monoclinic GeP [C2/m], Cᵢ / r2SCAN+rVV10, against HSE06's band edges / acceptor transition level relative to the valence band maximum 0.47 eV / deepest defect level measured from the nearest band edge 0.47 eV
gamma-MoNi₃ / r²SCAN / bulk modulus B_0 256 GPa
K₂O₄Zn₃ [C2/c] / HSE / cell volume per atom 14.8 A^3/atom
AuHg₃Mg₄(1 1 1) [P4/mmm] / r²SCAN / surface energy 0.72 J m-2
Bi₃GaS₆ [Cmc2₁] / r²SCAN / formation energy per atom -0.49 eV per atom
CCrGeV(101̄2) [P3̄m1] / r²SCAN / E_vac − E_F 4.16 eV
Au₅InSi(0 0 1) [P4/mmm] / RPA, on RPBE's structures / E_ads^RPA(CO) 0.19 eV
LaO₆SbSr₂(1 1 1̄) [P2₁/c] / r²SCAN / surface energy 1.07 J m-2